aqueous cleavage of the Si-Si bond of SiH₃-SiH₃ (a cluster model of silicon) by water, no-adduct direct mechanism, +1 explicit H2O, neat water by ωB97M-V/SMD//B3LYP-D4 (remark: this method missed its lab check) => gas-phase electronic part of the Gibbs energy barrier at 25 °C 170.1 kJ/mol, continuum solvation part of the Gibbs energy barrier at 25 °C -47.2 kJ/mol, zero-point part of the Gibbs energy barrier at 25 °C 0.0 kJ/mol, thermal enthalpy part of the Gibbs energy barrier at 25 °C -1.9 kJ/mol, entropic (-TΔS) part of the Gibbs energy barrier at 25 °C 33.2 kJ/mol
aqueous cleavage of the Si-O bond of Si(OSiH3)2(SiH3)-OSiH3 (a cluster model of silicon's native oxide) by H3PO4, 3 additional explicit water molecules, 1 M etchant, associative mechanism by ωB97M-V/SMD//B3LYP-D4 (remark: this method missed its lab check) => gas-phase electronic part of the Gibbs energy barrier at 25 °C -88.7 kJ/mol, continuum solvation part of the Gibbs energy barrier at 25 °C 77.6 kJ/mol, zero-point part of the Gibbs energy barrier at 25 °C 15.7 kJ/mol, thermal enthalpy part of the Gibbs energy barrier at 25 °C -7.7 kJ/mol, entropic (-TΔS) part of the Gibbs energy barrier at 25 °C 79.5 kJ/mol
oxidation of the Ge-H bond of Ge(SiH₃)₃-H (SiGe cluster model) by H₂O₂(aq) with HF(aq), 1 mol dm⁻³ preassociated etchant, 3 further water molecules treated explicitly, oxidation in one elementary step by ωB97M-V/SMD//B3LYP-D4 (remark: this method missed its lab check; B3LYP-D4 and ωB97M-V disagree, so the saddle may be misplaced; probably too high, as this functional overestimates saddles with a long O-O bond; ωB97M-V's barriers for Ge and SiGe are far above those from measured etch rates) => gas-phase electronic part of the Gibbs energy barrier at 25 °C 106.9 kJ/mol, continuum solvation part of the Gibbs energy barrier at 25 °C -0.5 kJ/mol, zero-point part of the Gibbs energy barrier at 25 °C -9.8 kJ/mol, thermal enthalpy part of the Gibbs energy barrier at 25 °C 2.6 kJ/mol, entropic (-TΔS) part of the Gibbs energy barrier at 25 °C 47.2 kJ/mol
solution-phase oxidation by HO₂⁻ of the Si–Sn linkage in SiH₂(OH)–SnH₃ (a cluster mimicking SiGeSn, with water as solvent), multistep oxidation in 1 M etchant with 3 extra explicit solvent waters by ωB97M-V/SMD//B3LYP-D4 (remark: this method missed its lab check) => gas-phase electronic part of the Gibbs energy barrier at 25 °C 10.9 kJ/mol, continuum solvation part of the Gibbs energy barrier at 25 °C 12.3 kJ/mol, zero-point part of the Gibbs energy barrier at 25 °C 1.9 kJ/mol, thermal enthalpy part of the Gibbs energy barrier at 25 °C -4.0 kJ/mol, entropic (-TΔS) part of the Gibbs energy barrier at 25 °C 10.6 kJ/mol
the aqueous oxidation of the Al-P bond of Al(OH)2(H2O)-PH2 (a cluster model of AlP) by H2O2, 3 further explicit waters, etchant at 1 mol/L, multistep oxidation by ωB97M-V/SMD//B3LYP-D4 (remark: this method missed its lab check; B3LYP-D4 and ωB97M-V disagree, so the saddle may be misplaced; probably too high, as this functional overestimates saddles with a long O-O bond; the metal has fewer neighbors than in many solids, so may react far more easily than its film; the metal may hold too few waters; ωB97M-V's barriers on metals are below measured ones) => gas-phase electronic part of the Gibbs energy barrier at 25 °C 36.4 kJ/mol, continuum solvation part of the Gibbs energy barrier at 25 °C 41.0 kJ/mol, zero-point part of the Gibbs energy barrier at 25 °C -3.2 kJ/mol, thermal enthalpy part of the Gibbs energy barrier at 25 °C -3.3 kJ/mol, entropic (-TΔS) part of the Gibbs energy barrier at 25 °C 6.5 kJ/mol
aqueous acid etch step on an oxidized Zr nitride surface (cluster ZrF₃-NHZr(OH)₃, Zr-N bond hydrolyzed with H₃O⁺), reactants plus 3 explicit H2O, etchant conc. 1 M, hydrolysis route by ωB97M-V/SMD//B3LYP-D4 (remark: this method missed its lab check; the metal has fewer neighbors than in many solids, so may react far more easily than its film; the metal may hold too few waters; ωB97M-V's barriers on metals are below measured ones; forms with a further bridge, which can be much lower, were left out) => gas-phase electronic part of the Gibbs energy barrier at 25 °C 117.3 kJ/mol, continuum solvation part of the Gibbs energy barrier at 25 °C -49.1 kJ/mol, zero-point part of the Gibbs energy barrier at 25 °C -5.8 kJ/mol, thermal enthalpy part of the Gibbs energy barrier at 25 °C -0.3 kJ/mol, entropic (-TΔS) part of the Gibbs energy barrier at 25 °C 0.3 kJ/mol
aqueous reaction of H₃PO₄ plus H₃O⁺ with BF₂-OSi(OH)₃ (a cluster representing borosilicate glass) that breaks the B-O bond, with 3 extra water molecules treated explicitly, 1 mol L⁻¹ preassembled etchant, via an associative pathway by ωB97M-V/SMD//B3LYP-D4 (remark: this method missed its lab check) => gas-phase electronic part of the Gibbs energy barrier at 25 °C 22.5 kJ/mol, continuum solvation part of the Gibbs energy barrier at 25 °C 45.7 kJ/mol, zero-point part of the Gibbs energy barrier at 25 °C -11.7 kJ/mol, thermal enthalpy part of the Gibbs energy barrier at 25 °C 3.6 kJ/mol, entropic (-TΔS) part of the Gibbs energy barrier at 25 °C -8.6 kJ/mol
the aqueous oxidation of the Si-H bond of SiH(SiH3)F-H (a cluster model of silicon) by HO2⁻, 3 further explicit waters, etchant at 1 mol/L, multistep oxidation by ωB97M-V/SMD//B3LYP-D4 (remark: this method missed its lab check; probably too high, as this functional overestimates saddles with a long O-O bond) => gas-phase electronic part of the Gibbs energy barrier at 25 °C 65.6 kJ/mol, continuum solvation part of the Gibbs energy barrier at 25 °C 13.5 kJ/mol, zero-point part of the Gibbs energy barrier at 25 °C -8.4 kJ/mol, thermal enthalpy part of the Gibbs energy barrier at 25 °C -0.8 kJ/mol, entropic (-TΔS) part of the Gibbs energy barrier at 25 °C 2.5 kJ/mol